Simulation summary

OH-covered SiO₂ (0001) surface (α-quartz model) with 9.7 silanediol-type hydroxyls per nm², counted as OH, etch step (*O)2Si(OH)2 + HF(g) → (*O)2SiF(OH) + H2O(g) (HF replacing OH), cell area 1.44 nm²
functional: r²SCAN+rVV10
remark: not checked against measurements
adsorption energy before reaction (negative if bound): -0.58 eV
reaction energy (from the separated reactants to the separated products): -0.02 eV
reaction energy (from the separated reactants to the separated products, at the best site found): -0.12 eV
reaction energy (from the separated reactants to the adsorbed products, before desorption): -0.58 eV
desorption energy of the gaseous product: 0.56 eV

stepped Si(001)-2x1:H surface, SB steps, no rebonding at the edge, reaction GeH2(g) + H* → GeH3* (insertion in a surface bond) at a surface Si atom at a step's edge, surface supercell of 4.73 nm²
functional: HSE06-D3(BJ)//r²SCAN+rVV10
remark: not checked against measurements
adsorption energy before reaction (negative if bound): -1.09 eV
reaction energy (from the separated reactants to the product): -2.19 eV